Computed values

- EuGe₁₂Pt₄ (space group #204): DFT (r2SCAN) Ge 4s electron count per atom (filled states) 1.5, germanium 4s band centre (filled states only, Fermi level at zero) -8.23 eV, Ge 4p electron count per atom (filled states) 2.6, germanium 4p band centre (filled states only, Fermi level at zero) -3.23 eV
- CrAg7 (space group Fm-3m): DFT (r2SCAN) plasma frequency ω_p 6.61 eV, root mean square (RMS) electron velocity on the Fermi surface 10.6 ×10⁵ m/s, figure of merit ρ_0λ 12.8 ×10⁻¹⁶ Ω m², current spin polarization -36 %
- C₆H₆Cl₂FeN₂S₂ (space group #15): r2SCAN+rVV10 electron effective mass m_e* along the b direction 6.3 m₀
- As₃GeP₂Zr₆ (space group #12): DFT (r2SCAN) real part of the dielectric constant at a wavelength of 633 nm 3.2, imaginary permittivity ε″ at 633 nm 15